Computed values

crystal & symmetry & case & method & remark & formation energy E_f [eV] \\
\hline
intermetallic HfNbZn2 & #123 & neutral zinc vacancy defect, 32-atom host supercell, chemical potentials taken from the elemental phases & vdW-DF-C09 & doubtful: it includes the strain energy of another functional's geometry & 2.78 \\
K2PtTe2 & C2/m & neutral Pt vacancy, 35-atom cell, from the pure elements & vdW-DF-cx & doubtful: it includes the strain energy of another functional's geometry & 1.29 \\
calcium thallium oxide (CaTl2O4) & #63 & neutral calcium vacancy defect, 42-atom host supercell, chemical potentials taken from the elemental phases & MS0 & doubtful: it includes the strain energy of another functional's geometry & 8.89 \\
intermetallic Ta3Mo & #71 & neutral tantalum vacancy defect (site 2 of 2), Ta-rich limit, 36-atom supercell & PBEsol & - & 3.55 \\
intermetallic NbFe4Pd & #216 & neutral niobium antisite on the palladium site, 24-atom host supercell, chemical potentials taken from the elemental phases & PBEsol & - & -0.35 \\
intermetallic Ta2RuAl3 & #194 & neutral tantalum antisite on the ruthenium site, 36-atom host supercell, chemical potentials taken from the elemental phases & r2SCAN & - & 2.11 \\
strontium nickel silicide (SrNi3Si2) & #194 & neutral silicon vacancy defect, 36-atom host supercell, chemical potentials taken from the elemental phases & PBEsol & - & 2.84 \\
intermetallic Mg3Y3Cu2Ga & #157 & neutral gallium antisite on the yttrium site, 27-atom host supercell, chemical potentials taken from the elemental phases & r2SCAN & - & 1.21 \\